Calculated properties

cubic W3Ge [Pm-3n, no. 223], neutral interstitial C atom (C(i)), 32-atom cell by HSE06 hybrid DFT => average DOS within approximately ±0.4 eV of the Fermi level 0.385 states/eV per atom
monoclinic Ti4TaAl5 [P2/m, no. 10], neutral Ti on the Al site (Ti(Al)) (site 1 of 3), 30-atom cell by HSE12 => average DOS within approximately ±0.4 eV of the Fermi level 0.509 states/eV per atom
tetragonal LaScIn [P4/nmm, no. 129], Sn on the In site (Sn(In)), 1 in 8 by r2SCAN meta-GGA => average DOS within approximately ±0.4 eV of the Fermi level 1.272 states/eV per atom
orthorhombic Ba2Pt3Ga [Pmm2, no. 25], neutral Ba self-interstitial (Ba(i)), 24-atom cell by r²SCAN+SOC => average DOS within approximately ±0.4 eV of the Fermi level 0.445 states/eV per atom
rhombohedral Ti2NbMo3N6 [R3, no. 146], W on the Ti site (W(Ti)) (site 1 of 2), 1 in 8 by vdW-DF3-opt2 => average DOS within approximately ±0.4 eV of the Fermi level 0.367 states/eV per atom
orthorhombic La2Pd3AuP4 [C222, no. 21] by optPBE-vdW => average DOS within approximately ±0.4 eV of the Fermi level 0.361 states/eV per atom
Ta2WMo2Si3 [C2/c], Hf substituting for Ta, 1 in 8 by r2SCAN meta-GGA => average DOS within approximately ±0.4 eV of the Fermi level 0.470 states/eV per atom
Nb4AlSiC2 [P-6m2], In substituting for Si, 1 in 4 by BEEF-vdW => average DOS within approximately ±0.4 eV of the Fermi level 0.416 states/eV per atom
monoclinic MnCoP6 [C2/m, no. 12] by r2SCAN meta-GGA => average DOS within approximately ±0.4 eV of the Fermi level 0.271 states/eV per atom, spin polarization near E_F -90.20 %, highest spin moment of any atom 2.168 μ_B
orthorhombic GeCu2O4 [Fddd, no. 70], P on the Ge site (P(Ge)), 1 in 4 by r2SCAN meta-GGA (remark: not the ground state) => average DOS within approximately ±0.4 eV of the Fermi level 0.197 states/eV per atom, spin polarization near E_F -99.92 %, cell spin magnetic moment 7 μ_B, highest spin moment of any atom 0.628 μ_B
VNi7 [Amm2] by HSE03 => average DOS within approximately ±0.4 eV of the Fermi level 0.954 states/eV per atom
Ga2Al3N3P2 [R3m], Mg substituting for Al (next to 1 N), 1 in 12 by optB88-vdW => average DOS within approximately ±0.4 eV of the Fermi level 0.099 states/eV per atom